harmonic transition-state theory on optB88-vdW//rev-vdW-DF2 gives the reaction NH3* → NH2* + H* on Ru(0001) precovered with 1.9 (MeCp) per nm² (1.59 nm² cell) (remark: the same calculation in rev-vdW-DF2 missed its lab check on clean surfaces' barriers; any barrier to entering the layer is left out) a log10(reaction probability per collision from the gas) at 300 °C, site blocking by the layer ignored of -3.5.